Simulation summary

Crystal & Space group & Method & net spin moment [μB/atom] \\
\hline
titanium vanadium gallium nitride Ti$_{3}$VGa$_{2}$N$_{2}$ & #156 & DFT-r2SCAN & 0.0 \\